Calculated properties

an In dangling bond (backed by two As and two O) with added OH near the interface of Al2O3 on In-terminated InAs(001), 1.0 Å into the InAs from interface 1, the upper cation-terminated (001) face of InAs against Al2O3 by HSE06 hybrid DFT (remark: one site in one model; the passivant also bonds to other atoms) -> total spin moment in charge state 0 0.00 Bohr magnetons
aqueous H2O2–NH3 oxidation of the Ge–H bond of Ge(SiH3)3–H as a molecular model of SiGe, 3 additional explicit water molecules, 1 M preassociated etchant, single-step oxidation by r2SCAN-D4/SMD//B3LYP-D4 (remark: this method missed its lab check; B3LYP-D4 and ωB97M-V disagree, so the saddle may be misplaced; ωB97M-V's barriers for Ge and SiGe are far above those from measured etch rates) -> maximum Gibbs energy rise from the reactants or any minimum to a later transition state at 25 °C 88.1 kJ/mol, log10 of the Eyring rate constant per bond (s⁻¹) at 25 °C and 1 M preassociated etchant -2.6
initially bare β-Si3N4(10-10), then modified (2 N replaced by 3 O: 3.0 per nm²), recoil ejection of SiO from the surface, kick along the outward normal to the group SiO as a whole with ligands that it shared with its neighbours, which has 2 Si-N, 1 Si-O and 1 O-Si bonds to the surface and whose Si lies 0.88 Å below the highest atom, 1.32 nm² cell at 0 K by r2SCAN meta-GGA -> mean partial charge from Bader analysis on the nitrogen attached to it before momentum transfer -2.27 e, mean partial charge from Bader analysis on the oxygen attached to it before momentum transfer -1.58 e, mean partial charge from Bader analysis on the silicon attached to it before momentum transfer 3.16 e
low-cristobalite SiO2(101) carrying 4.9 single silanol (≡Si–OH) sites per nm², etch step (*O)SiF3 + HCOOH(g) → *OH + SiF3(OCHO)(g) (HCOOH breaking the last Si-O back bond; once the site has reacted with 2 HF), in-plane cell area of 1.63 nm² by HSE06-D3(BJ)//r2SCAN+rVV10 with a ωB97M-V cluster correction (remark: not checked against measurements) -> reactant adsorption energy (negative if bound) -0.71 eV, ΔE (separated reactants → separated products) 0.59 eV, reaction energy ΔEr (free reactants to adsorbed products, desorption excluded) -0.11 eV, desorption energy of the gas-phase product 0.69 eV
zircon-type ZrSiO4, vacancy–vacancy complex (Vac_{O}–Vac_{O}), charge -1, spin 1/2, about C2 symmetry, nucleus: O with 1 Si at 1.63 Å and 2 Zr at 2.14 to 2.27 Å, 4.03 Å from the atom with the most spin, mean of 2 alike by HSE06 hybrid DFT (remark: this charge is never the stable one) -> oxygen-17 hyperfine interaction tensor eigenvalue closest to zero -1.72 MHz, principal component of A(¹⁷O) with the second-largest magnitude -1.75 MHz, principal component of A(¹⁷O) with the largest absolute value -2.79 MHz, core spin-polarisation contribution to A_iso(¹⁷O) 0.12 MHz
HCOOH* + Cl* → HCOO* + HCl* on Mo(321) predosed to 7.2 Cl per nm², A = 1.11 nm² by rev-vdW-DF2 (remark: this method missed its lab check on clean surfaces' barriers; the layer rearranges into a higher form than its reference, and a lower one may exist; the barrier may be too high, as the path starts above the reactants' lowest state) -> barrier height from the separately adsorbed reactants 1.77 eV
La- and Cl-doped o-ZrO2 (Pca2₁), La on 6.25% of cation sites and Cl on 3.12% of anion sites, fully relaxed, one Zr30La2O62Cl2 SQS, lowest unconstrained polarization switching pathway found for 32 f.u. by r2SCAN+rVV10 (remark: the saddle is unconfirmed) -> transition-state cell volume normalised by the number of cation sites 34.93 Å³, computed band gap Eg (at the transition state) 4.09 eV
diffusive transport of molybdenum in the bulk of rhodium by DFT (PBEsol) (remark: the same calculation in r2SCAN missed its lab check) -> energy of substitutional Mo above the most favourable Mo configuration there 0.00 eV, energy of the Mo_Rh–V_Rh pair relative to the most stable Mo state there 1.97 eV
reaction WOCl4* → WCl4* + O* on Si-terminated tetragonal WSi2(112) precovered with 4.8 CH3 per nm², A = 1.24 nm² by harmonic transition-state theory on rev-vdW-DF2 (remark: this method missed its lab check on clean surfaces' barriers; includes a transfer of charge that depends on the cell, and is probably overstated; may be too fast, as any rise to the separated fragments isn't counted) -> 200 °C forward rate constant, log10(k/s⁻¹) -3.4, 300 °C forward rate constant, log10(k/s⁻¹) -0.8, 400 °C forward rate constant, log10(k/s⁻¹) 1.0
indium(III) phosphide (InP), rhodium-for-indium substitution (Rh_{In}) by HSE06 hybrid DFT (remark: unreliable, as a larger cell changes the relaxation energy greatly) -> structural relaxation energy after a defect of charge +1 captures an electron 0.27 eV
hydroxyl-covered monoclinic HfO2(-111) with OH densities of 2.3 nm⁻² (terminal) and 2.3 nm⁻² (bridging), Cr atom (in C5CrO5; bonded to 5 C, and to O of the surface) of the adsorbed product of the step Cr(CO)6 → Cr(CO)5* + CO, adsorption density 0.76 nm⁻² by r2SCAN on r2SCAN+rVV10 geometries (remark: the product may have lower forms) -> ground-state partial charge on Cr from Bader analysis 1.27 e, final-state Bader charge of Cr, including the core-hole charge 1.07 e, screening electrons gained by the adsorbate with the core hole (Bader count, which overstates charge transfer) 0.17
Zn-Hf co-doped h-BN-like AlN (8.33% Zn, 8.33% Hf of cation sites), constrained to be planar, in-plane lattice fixed to that of wurtzite (0001) at -2% biaxial strain, one Al40Zn4Hf4N48 special quasirandom structure by DFT (PBEsol) (remark: not checked against measurements) -> film energy relative to the wurtzite-type film 470.2 meV per formula unit
initially clean Si(111)-(2×2) adatom–rest-atom surface after adsorption of 5.2 Br atoms per nm², cell area 1.53 nm² by r2SCAN+rVV10 (remark: a rebuilt layer, which a real surface needn't reach) -> avg. Bader partial charge prior to modification, surface Si binding 1 added Br 0.05 e, final-state mean Bader charge of surface silicon bonded to 1 added Br 0.56 e, ⟨d(Si–Si)⟩ of the intact back bonds before modification for surface Si bonded to 1 of the added Br atoms 2.399 Å, dbb(Si–Si), mean over intact back bonds, after modification, surface Si bonded to 1 added Br 2.393 Å
adsorbate layer of CH2CHCH2 on NiAl(100) with Al termination, A = 1.0 nm² by optB88-vdW//rev-vdW-DF2 (remark: not checked against measurements) -> average formation energy per adsorbate with respect to CH4 and H2 gases, 1.0 adsorbates/nm² 1.21 eV, average formation energy per adsorbate with respect to CH4 and H2 gases, 2.0 adsorbates/nm² 1.27 eV, average formation energy per adsorbate with respect to CH4 and H2 gases, 3.0 adsorbates/nm² 1.35 eV, average formation energy per adsorbate with respect to CH4 and H2 gases, 4.0 adsorbates/nm² 1.44 eV, average formation energy per adsorbate with respect to CH4 and H2 gases, 5.0 adsorbates/nm² 1.82 eV, average formation energy per adsorbate with respect to CH4 and H2 gases, 6.0 adsorbates/nm² 2.16 eV
wurtzite ZnO (P63mc), In on Zn's site next to a vacancy of O, net spin 0 μB at charge +3 and 1 μB at charge +2, in a metastable form at charge +2 by r2SCAN + one-dimensional multiphonon theory with HSE06 coupling (remark: one charge is never the lowest (negative U); the pair isn't bound at some charges; one vibration describes it poorly; one charge would lose its carrier to a band; from an extrapolated curve; near or past the s-wave limit, so it only shows fast capture; such values missed their lab check badly, and real capture can be far faster) -> direct non-radiative multiphonon capture cross-section for electrons at room temperature, defect initially in charge state +3 1.9e-11 cm²
the aqueous cleavage of the Si-O bond of Si(OH)F2-OSiH3 (a cluster model of SiO2) by F⁻, 4 further explicit waters, etchant at 1 mol/L, an alternative to the lowest path found, associative path by LC-ωPBE-D3(BJ)/SMD//B3LYP-D4 (remark: this method missed its lab check; the vibrations don't confirm a saddle) -> maximum Gibbs energy rise from the reactants or any minimum to a later transition state at 25 °C 60.2 kJ/mol
ordered Hf0.5Zr0.5O2 (#7), nitrogen-for-oxygen substitution (N_{O}), at an O site coordinated by 2 Hf and 2 Zr (mean distance 2.19 Å), magnetic moment 0 μB in charge state +7 and 1 μB in charge state +6, metastable configuration in charge state +6 by DD-r2SCAN (remark: it has rearranged away from the named sites; one charge is never the lowest (negative U); an unsure charge correction; a lower structure may be missing; such values missed their lab check) -> Franck–Condon relaxation energy in charge state +7 after a vertical transition from charge state +6 1.23 eV, dimensionless Huang–Rhys coupling constant S for the defect relaxing in charge state +7 from its charge +6 geometry 31, effective mode energy in charge state +7, one-dimensional +7/+6 configuration coordinate 35 meV, Franck–Condon relaxation energy in charge state +6 after a vertical transition from charge state +7 1.06 eV, dimensionless Huang–Rhys coupling constant S for the defect relaxing in charge state +6 from its charge +7 geometry 26, effective mode energy in charge state +6, one-dimensional +7/+6 configuration coordinate 34 meV
ZrSi2 (Cmcm), free-standing 1.1 nm thick (001) film, 6 atomic layers, 300 K, current along [100] by r2SCAN meta-GGA (remark: not checked against measurements) -> ballistic electrical conductance per unit width with a rigid -0.2 eV shift of the Fermi level 5.97 G₀/nm, ballistic electrical conductance per unit width with a rigid -0.1 eV shift of the Fermi level 5.46 G₀/nm, ballistic electrical conductance per unit width with a rigid +0.1 eV shift of the Fermi level 5.02 G₀/nm, ballistic electrical conductance per unit width with a rigid +0.2 eV shift of the Fermi level 4.46 G₀/nm
one adsorbed Ti atom on an Ta(100) substrate by DFT (PBEsol) (remark: the same calculation in r2SCAN+rVV10 missed its lab check on metal adatoms) -> adsorption energy referenced to the isolated gas-phase atom (negative if bound) -5.361 eV
Nb–N bond breaking by OH⁻(aq) in the NbO(OH)2-NHNbO(OH)2 cluster model of an oxidized Nb nitride surface, hydrolytic pathway, 1 M etchant, 3 added explicit waters by ωB97M-V/C-PCM//B3LYP-D4 (remark: this method missed its lab check; the change with temperature is unreliable; the metal has fewer neighbors than in many solids, so may react far more easily than its film; the metal may hold too few waters; ωB97M-V's barriers on metals are below measured ones; forms with a further bridge, which can be much lower, were left out) -> log10 k (Eyring, per bond, k in s⁻¹, 80 °C, 1 M etchant) 9.9
(2×1)-reconstructed germanium (100) surface with one chlorine atom bonded to each dimer atom, one impact of a neutral 25 eV Ar atom, impinging along the normal, aimed 0.1 Å from the highest Ge, with the line 0.70 Å from an Cl atom 2.0 Å over the top and 0.10 Å from an Ge atom in the top level, surface at 0 K by r2SCAN molecular dynamics (remark: one trajectory, not a mean) -> residual kinetic energy of the retained atoms when the run ends at 495 fs 6.53 eV, final ΔE_pot (t = 495 fs) 11.98 eV, heat carried away to the surrounding material via damping during the entire 495 fs simulation 6.00 eV
unsupported 6-cation-layer (010) slab cleaved from ferroelectric o-HfO2 (Pca21), polar along c, 2×1 lateral cell, bare faces, 2 Y for Hf with 1 O vacancy per 53 Å², dopants in the innermost layers by PBEsol on r2SCAN+rVV10 geometries (remark: not checked against measurements; includes the doped film's leaving its phase) -> energy of solution of cubic bixbyite Y2O3 with formation of monoclinic HfO2 -0.470 eV per Y
an intermediate of the gas-phase ligand exchange W(CH3)3Br2 + Al(CH3)3 → W(CH3)4Br + Al(CH3)2Br, doublet, with both the old and the new bonds by PBE0-D3(BJ)//ωB97X-D3(BJ) (ωB97X-V for some structures) (remark: not checked against measurements; strong spin-orbit coupling is left out) -> enthalpy relative to the separated reactants at 298 K -29.3 kJ/mol
fluorinated α-Al2O3(0001), with 10.2 F per nm², reaction Al(OH)2* + F* → Al vacancy + AlF(OH)2(g) at a top Al atom (originally bonded to 3 F and 3 O), in a rebuilt form of the surface, 1.37 nm² cell by rev-vdW-DF2//r2SCAN+rVV10 (remark: not checked against measurements; the surface has many rebuilt forms, and lower ones may exist) -> energy to desorb the etch product 5.08 eV
amorphous oxide of In and Zn in the atomic ratio 5:1, In atom (with a share of the trapped electrons; neighbours O at 2.13, 2.22, 2.25 and 2.27 Å; nearest metal In at 3.02 Å; 1.81 Å from the defect) at an O vacancy (charge 0; the missing O was bonded to 3 In; nearest metals In at 1.8 Å, In at 1.9 Å, In at 2.2 Å, Zn at 3.4 Å and Zn at 3.5 Å) by LAK ΔSCF on r2SCAN geometries (remark: not checked against measurements; a learned potential made the glass; it may ionize in a larger cell; includes a lasting rearrangement of the glass) -> indium 3d core-level binding energy minus its mean value in the film without defects -0.41 eV
θ-CuAl2 symmetric tilt grain boundary (112)[1-10] with substitutional Mg on Al sites, areal solute density 1.21 atoms/nm² by LAK + Landauer transport (remark: the same calculation in r2SCAN missed its lab check on pure metals' clean boundaries; may include another fault beside the boundary; a lower structure may exist; may not be converged) -> ΔγGB (specific resistance change from the clean GB) 0.022 fΩ m², areal resistance 0.635 fΩ m², average reflection probability R 38.2 %, Landauer G/A 0.6019 ×10¹⁵ S/m²
amorphous oxide of Ga and Zn in the atomic ratio 5:1, Ga atom (bonded to 4 O; 3.98 Å from the defect) at interstitial H (charge -1; as a hydroxyl; nearest metals Ga at 2.3 Å, Ga at 2.5 Å, Ga at 2.6 Å, Zn at 2.7 Å and Ga at 2.9 Å) by r2SCAN meta-GGA (remark: not checked against measurements; a learned potential made the glass; metals trap two of the electrons; without the cell's charged background, about 0.2 eV higher per unit of positive charge; with the core hole its sign may differ) -> Ga 1s binding energy shift without final-state effects, relative to the Ga average in the defect-free film -0.18 eV, initial-state Ga 1s core-level binding energy shift relative to the same atom in the defect-free structure -0.20 eV
initially clean Ru(10-10) after adsorption of 4.4 N atoms per nm², reaction N(g) → N(surface), cell area 0.92 nm² by r2SCAN+rVV10 (remark: this method missed its lab check; r2SCAN+rVV10's magnetism here may be an artefact) -> mean differential reaction energy over the range from zero to this coverage -5.62 eV
amorphous In-Ga oxide (In:Ga = 1:2), Ga atom (bonded to 4 O; 1.98 Å from the defect) at an O vacancy (charge +2; the missing O was bonded to 3 Ga; nearest metals Ga at 2.0 Å, Ga at 2.1 Å, Ga at 2.2 Å, In at 3.2 Å and Ga at 3.7 Å) by r2SCAN meta-GGA (remark: such values missed their lab check; a learned potential made the glass; includes a lasting rearrangement of the glass) -> C_Q(⁷¹Ga) 33.3 MHz, quadrupolar asymmetry 0.84
a (101) superlattice of rutile TiO2 and SiO2, 3 and 1 cation planes in turn, stress-free, space group P21/c, the ideal rutile cell's axes, single domain at 0 K and fixed strain by DFT-LDA (remark: the same calculation in r2SCAN+rVV10 missed its lab check; undoped rutile TiO2 comes out much too soft) -> min. principal dielectric constant (static) 70.2, intermediate principal component of the diagonalized static dielectric tensor 76.3, largest principal static dielectric constant 92.5
baddeleyite (zirconium oxide), technetium-for-zirconium substitution (Tc_{Zr}), total magnetic moment 2 μB for q = -3 and 1 μB for q = -4, metastable configuration at q = -3 by HISS (remark: one charge is never the lowest (negative U)) -> generalized coordinate change ΔQ, charge states -3/-4 7.95 amu^½ Å, largest shift in atomic position between the relaxed -3 and -4 charge states 0.94 Å
cadmium(II) telluride (CdTe), nickel-for-cadmium substitution (Ni_{Cd}) by DD-RSH-CAM (remark: this method missed its lab check) -> only stable charge state 0.00 e